Compound	Space group	Method	Result
Cm4Po3S4	C2/m	r2SCAN+rVV10	hole mass mh at 6 degrees from [10−1] 0.18 m₀; hole mass mh at 6 degrees from [101] 0.86 m₀; hole eff. mass (b direction) 4.2 m₀
Rb2BiPuSe4	No. 10	r2SCAN+rVV10	hole eff. mass (b direction) 0.61 m₀
MnPuCl6	No. 12	r2SCAN+U+rVV10	hole mass mh at 5 degrees from [101] 1.4 m₀; hole mass mh at 5 degrees from [10−1] 7.6 m₀; hole eff. mass (b direction) 12 m₀
LiCoPdO4	No. 74	r2SCAN+U	effective mass of holes in the a direction 3.2 m₀; hole eff. mass (b direction) 5.3 m₀; m*h,∥c 5.9 m₀
Pb2Zn3(PO4)2(TeO3)2	P21/c	r2SCAN meta-GGA	hole mass mh at 28 degrees from [101] 1.8 m₀; hole eff. mass (b direction) 2.3 m₀; hole mass mh at 24 degrees from [10−1] 8.2 m₀
Ca3Y2UN6	No. 12	r2SCAN meta-GGA	hole effective mass at 6 degrees from the crystallographic c direction 3.6 m₀; hole effective mass mh* at 6° from the (100) normal 4.5 m₀; hole eff. mass (b direction) 6.2 m₀
AlVO3	Pnma	r2SCAN+U	effective mass of holes in the a direction 4.0 m₀; hole eff. mass (b direction) 4.7 m₀; m*h,∥c 8.6 m₀
C9H12N2O3S	No. 2	r2SCAN+rVV10	hole effective mass at 2° from the b axis 4.3 m₀; hole effective mass mh* at 2° from the (100) normal 49 m₀
Tl2Ba(SeO3)2	No. 166	r2SCAN+rVV10	hole eff. mass (ab plane) 2.7 m₀; m*h,∥c 2.7 m₀
Er2S3	No. 11	r2SCAN meta-GGA	effective mass of holes in the [10−1] direction 0.34 m₀; hole eff. mass (b direction) 1.9 m₀; hole mass mh at 2 degrees from [101] 2.3 m₀
Gd2Cu2O2SeS	No. 99	r2SCAN meta-GGA	hole eff. mass (ab plane) 0.72 m₀; m*h,∥c 3.6 m₀
BaPu2Cl8	No. 2	r2SCAN+rVV10	hole band mass in a direction inclined at 4° to [100] 28 m₀; hole effective mass at 9 degrees from the crystallographic c direction 42 m₀